DFT results

We ran RPBE on Ni diffusion along the symmetric tilt grain boundary of hcp Ru with boundary plane (101̄2) and tilt axis [12̄10] (remark: the same calculation in r2SCAN missed its lab check; may depend on the cell's width) and found that its migration barrier of the Ni interstitial or interstitialcy (along [10-1-1]) is 2.26 eV.